A surface Ge atom (bonded to H and 3 Ge; 0.7 Å below the adsorbate-free surface's top heavy atom) beside reacted B2H6 (rearranged) on clean (100) surface of germanium with p(2×2) ordering of buckled dimers (coverage 0.78 × 10¹⁴ cm⁻²) was studied in PBEsol ΔSCF on r2SCAN+rVV10 geometries (remark: its lab check passed, but had no case like this; a 3p hole stands in for the 3d one; other products may be lower), where its Ge 3d5/2 XPS binding energy referred to the vacuum level of the surface before adsorption and calibrated to a single measured peak equals 34.10 eV and its XPS chemical shift of Ge 3d5/2 from the substrate component equals 0.28 eV. Within PBEsol + Boltzmann transport, Ti5Si3 (space group P6_3/mcm, hexagonal) (remark: the same calculation in r2SCAN missed its lab check) is found to have an electron-phonon resistivity at 295 K along [100] of 58.6 μΩ-cm, a c-axis phonon-limited resistivity at 295 K of 28.8 μΩ-cm and a phonon-limited electrical resistivity at 295 K, averaged over directions of 43.6 μΩ-cm. Within optB88-vdW//r2SCAN+rVV10, the reaction HfCl4 → HfCl3* + Cl* at a full inhibitor layer of butanethiol (bound by BuSH + OH* → C4H9S* + H2O; 5.2 per nm²) on amorphous InGaZnO4 with 6.9 OH per nm² (1.16 nm² cell) (remark: not checked against measurements; a surface atom is drawn up, over an unknown barrier; one patch of a glass that a learned potential made; the slab has a lower form; the top may be a constrained point on the way into the layer) is found to have an apparent barrier (transition state vs. separated reactants) of 0.70 eV and a ΔETS = ETS(with inhibitor) − ETS(without inhibitor), best site on each surface of 2.40 eV. the gas-phase dissociative ionization e⁻ + InMe(O2CH) → InMe⁺ + O2CH + 2 e⁻ was studied in ωB97M-V//ωB97X-D3(BJ) (remark: not checked against measurements), where its minimum energy thermochemically required for the reaction at 0 K equals 10.44 eV.